DFT results

## ZrTiSn2O6 (No. 146)
hybrid DFT (HSE06) results
net spin moment: 0.0 μB per atom

## AcB6 (No. 221), H at an interstitial site (H(i))
DFT-PBEsol results
H binding energy (one added atom): -1.46 eV
effective volume of one added hydrogen atom: 2.8 Å^3
H-induced change in net cell magnetic moment (one atom added): 0.00 μ_B

## Ca2CuGa2As3 (No. 187)
r2SCAN+rVV10 results
net spin moment: 0.0 μB per atom

## Ba3Si6O9N4 (P3)
DFT (r2SCAN) results
net spin moment: 0.0 μB per atom

## Na2Ag2GaAl3O8 (No. 1)
hybrid DFT (HSE06) results
ΔH_f: -2.1 eV per atom

## Bi3GaO6 (No. 36)
r2SCAN+rVV10 results
average surface energy γ_avg of the Wulff particle: 0.62 J/m²

## Th2NiPtSn2 (P-4m2)
hybrid DFT (HSE06) results
theoretical bandgap energy: 0.6 eV

## Ti3CuC2 MAX phase
DFT (r2SCAN) results
ΔH_f: -0.7 eV per atom

## LaNb3O6 (No. 193)
DFT (r2SCAN) results
net spin moment: 0.0 μB per atom

## CdBe2S3 (No. 36)
hybrid DFT (HSE06) results
theoretical minimum direct band gap: 4.25 eV

## NaSr2YOs4Si4 (No. 123)
DFT (r2SCAN) results
ΔH_f: -0.6 eV per atom

## C11b NbSi2 (110)
DFT (r2SCAN) results
work function: 3.9 eV
observed: NbSi2 (P6222): work function = 4.34 eV

## Co2V2O7 (No. 14)
DFT (r2SCAN) results
volumetric mass density: 4.37 g/cc
energy relative to competing phases: -8 meV/atom
E_coh: 5.60 eV per atom

## Ta3In2C2 (P63/mmc)
DFT (r2SCAN) results
net spin moment: 0.0 μB per atom

## LiCoP (No. 129)
DFT (r2SCAN) results
remark: the magnetic order is undecided
largest atom-resolved magnetic moment: 0.47 μ_B
magnetization: 0.13 T
absolute value of the spin polarization at E_F: 45 %
E(lowest non-FM order) − E(FM): 0.0 meV per magnetic atom

## Mg3Ni5Pt (10-14) (No. 166)
DFT (r2SCAN) results
surface energy σ: 1.8 J/m²